Calculated properties

[HSE06] tetragonal Ag9Al2Sn (P4/mmm), Ga at the Al position (GaAl), site fraction 1/4 (remark: doubtful: it includes the strain energy of another functional's geometry): substitution energy = 0.2 eV
[r2SCAN] LaInOSe2 (Aem2), (110) surface, 7.9 Å film: electron affinity = 3.8 eV
[r2SCAN] Ta2Nb (P-3m1), (10-10) surface, 8.0 Å film: mean distance to the nearest neighbour = 2.723 Å, distance between the film's outermost nuclei = 6.385 Å, shortest distance between two atoms = 2.684 Å
[WC] orthorhombic Ca2BN2F (Pnma), (001)-oriented surface, 5.0 Å thick: ionization energy = 3.2 eV
[r2SCAN+rVV10] triclinic Hf3ZrNb2V2N8 (P1): calculated band gap = 0.0 eV
[PBEsol] monoclinic Pd2In (C2/m), (110)-oriented surface, 14.7 Å thick: surface energy = 1.6 J/m2
[r2SCAN+rVV10] trigonal SrCa2N2 (P-3m1), (11-20)-oriented surface, 9.8 Å thick: ionization energy = 2.9 eV
[PBEsol] Be2SeTe (I-42d): formation energy = -0.6 eV/atom
[OFR2] trigonal Ti3GaCN (P-3m1), Sn at the Ga position (SnGa), site fraction 1/8: density of states within about 0.4 eV of the Fermi level = 0.408 states/eV per atom
[HSE06] monoclinic BeZn3SeTe3 (Cm), neutral Se antisite on the Te site (SeTe) (next to 4 Zn), 32-atom host supercell, chemical potentials taken from the elemental phases: formation energy = -0.6 eV
[r2SCAN+D3(BJ)-ATM] triclinic Rb2Hg3Sn2S8 (P-1): volume = 28 Å³/atom
[r2SCAN+rVV10] NbMo4Pt2Cu (P-4m2), Mn substituting for Cu, 1 in 4: density of states within about 0.4 eV of the Fermi level = 0.757 states/eV per atom, spin polarisation near the Fermi level = -1.81 %, net spin moment of the cell = 3.102 μB, largest spin moment on one atom = 3.202 μB
[HSE06] orthorhombic FePt3Ni4 (Immm), (010)-oriented surface, 9.4 Å thick: calculated band gap = 0.0 eV
[r2SCAN+SOC] cubic HfRh2Zn (Fm-3m): density of states within about 0.4 eV of the Fermi level = 0.243 states/eV per atom
[EAM (force field)] Pd2Au5Ag2 (C2/m), (001) surface, 8.1 Å film: surface energy = 1.2 J/m2
[r2SCAN] Hf2NbTi2C5 (R-3m), Ag substituting for Ti, 1 in 8: lattice constant a = 3.193 Å, lattice constant c = 38.88 Å, mean distance from the doped site to its 6 nearest neighbours = 2.321 Å, change in volume per atom = 1.165 %